Simulation summary

PBE+U gives Ag2Ti8CrO19 [C2/m, monoclinic] a largest atomic spin magnetic moment of 2.650 μB.